Computed values

CdCl6Mn2 in Pnnm, No. 58 by r2SCAN+U => maximal altermagnetic spin-splitting energy 0.32 eV, average altermagnetic spin splitting 0.051 eV, energy of the lowest non-altermagnetic order relative to the lowest altermagnetic order 1.3 meV per magnetic atom
CuFOTl in Ima2, No. 46 by DFT-r2SCAN => maximal altermagnetic spin-splitting energy 0.14 eV, average altermagnetic spin splitting 0.031 eV, energy of the lowest non-altermagnetic order relative to the lowest altermagnetic order 1.0 meV per magnetic atom
AgBi5Ca5Mn2 in C2, No. 5 by r2SCAN+rVV10 => maximal altermagnetic spin-splitting energy 0.15 eV, average altermagnetic spin splitting 0.033 eV, energy of the lowest non-altermagnetic order relative to the lowest altermagnetic order 4.2 meV per magnetic atom
CoCsO2 in I-42d, No. 122 by r2SCAN+rVV10 => maximal altermagnetic spin-splitting energy 0.02 eV, average altermagnetic spin splitting 0.004 eV, energy of the lowest non-altermagnetic order relative to the lowest altermagnetic order 112.6 meV per magnetic atom
sodium manganese trichloride in R3c, No. 161 by r2SCAN+U => maximal altermagnetic spin-splitting energy 0.10 eV, energy of the lowest non-altermagnetic order relative to the lowest altermagnetic order 7.7 meV per magnetic atom
Cu2F5Tl in C2/c, No. 15 by DFT-r2SCAN => maximal altermagnetic spin-splitting energy 0.23 eV, average altermagnetic spin splitting 0.053 eV, energy of the lowest non-altermagnetic order relative to the lowest altermagnetic order 5.3 meV per magnetic atom
F2HfMnO2 in I4_1md, No. 109 by r2SCAN+U => maximal altermagnetic spin-splitting energy 0.29 eV, average altermagnetic spin splitting 0.054 eV, energy of the lowest non-altermagnetic order relative to the lowest altermagnetic order 0.6 meV per magnetic atom
Ba2Ni3O5 in I-4m2, No. 119 by DFT-r2SCAN => maximal altermagnetic spin-splitting energy 0.29 eV, average altermagnetic spin splitting 0.045 eV, energy of the lowest non-altermagnetic order relative to the lowest altermagnetic order 70.3 meV per magnetic atom
F4NaTa in P2_1/c, No. 14 by r2SCAN+rVV10 => maximal altermagnetic spin-splitting energy 0.02 eV, average altermagnetic spin splitting 0.005 eV, energy of the lowest non-altermagnetic order relative to the lowest altermagnetic order -0.2 meV per magnetic atom
CdMnSe2 in I-42d, No. 122 by r2SCAN+rVV10 => maximal altermagnetic spin-splitting energy 0.10 eV, energy of the lowest non-altermagnetic order relative to the lowest altermagnetic order 15.0 meV per magnetic atom
iron(II) oxide in P4_2/mmc, No. 131 by r2SCAN+U => maximal altermagnetic spin-splitting energy 1.96 eV, average altermagnetic spin splitting 0.614 eV, energy of the lowest non-altermagnetic order relative to the lowest altermagnetic order 3.3 meV per magnetic atom
NiMnCl4 in P21212 by r2SCAN+U => maximal altermagnetic spin-splitting energy 0.41 eV, average altermagnetic spin splitting 0.056 eV, energy of the lowest non-altermagnetic order relative to the lowest altermagnetic order 5.4 meV per magnetic atom